Calculated properties

crystal	space group	method	average volume per atom [Å³ per atom]
Co₂NiSn₃	C2/m, monoclinic	BEEF-vdW	16.9